First-principles data

We ran r²SCAN on Sc5O2 [C2/c] and found that its largest atomic moment is 0.27 μB, its magnetisation is 0.00 T, its size of the spin polarisation at Fermi level is 0.00 % and its lead of parallel spins over the best other order is -45 meV per magnetic atom.
We ran r²SCAN on Ag8Al [I4/mmm, #139] and found that its formation energy is -0.01 eV/atom.